Computed values

When the band of the Si-O stretch of OH bonded to Si and Sn (one mode per cell) at the reacting site before the step Sn-O-H* + HfCl4 → Sn-O-HfCl3* + HCl (earlier: SnCl4 binds at O-H and loses Cl as HCl, then H2O replaces the grafted group's Cl with OH, releasing HCl (three times)) on hydroxylated (101) face of α-cristobalite SiO2 with 4.9 OH nm⁻² present as single silanols (simulation cell of 1.6 nm²) is calculated with r2SCAN+rVV10, the mean length of the bonds involved in the stretch is 1.674 angstrom and the Cartesian IFC between the bonded atoms in the bond direction is 19.1 eV/Å². We ran PBEsol on the band of the symmetric C-H stretch of CH3 bonded to C (3 modes per cell) at the reacting site after the step N-H* + Hf(NEtMe)4 → N-Hf(NEtMe)3* + HNEtMe on Si(100)-(2×1):H,NH2 (one of each per dimer, NH2 at the same end of every dimer in a row) (simulation cell of 1.2 nm²) (remark: the product may have lower forms) and found that its mean length of the bonds involved in the stretch is 1.104 angstrom. We ran r2SCAN+rVV10 on the band of the O-H stretch of hydrogen-bonded OH bonded to three Al (3 modes per cell) at the reacting site before the step O-H* + SiMe3(NMe2) → O-SiMe3* + HNMe2 on hydroxylated α-Al2O3(1-102) (4.1 terminal OH/nm², 4.1 bridging OH/nm²) (simulation cell of 1.2 nm²) and found that its mean length of the bonds involved in the stretch is 1.013 angstrom, its Cartesian IFC between the bonded atoms in the bond direction is 28.9 eV/Å² and its H···O H-bond distance is 1.65 angstrom. We ran PBEsol on the band of the Al-O stretch of O bonded to Al and two Zn (one mode per cell) at the reacting site after the step O-AlCl2* + H2O → O-AlCl(OH)* + HCl (earlier: AlCl3 monomer binds at O-H and loses Cl as HCl) on amorphous InGaZnO4 surface model (OH coverage = 6.9 nm⁻²) (simulation cell of 1.2 nm²) (remark: one small patch, and a learned potential made the glass; the product may have lower forms) and found that its mean length of the bonds involved in the stretch is 1.745 angstrom.